According to r2SCAN+rVV10, P63/mmc Ti2GaN(0001) on P63mc CdSe(0001)A has a shortest nearest-neighbour distance across the interface of 2.47 angstrom and an interface dipole Δ of 0.59 eV. According to r2SCAN+rVV10, the orthorhombic BaGeO₃(001)/tetragonal CuGaTe₂(110) interface has a work of separation (WoS) of 0.37 J/m^2, a shortest nearest-neighbour distance across the interface of 1.93 angstrom and an interface dipole Δ of -1.60 eV.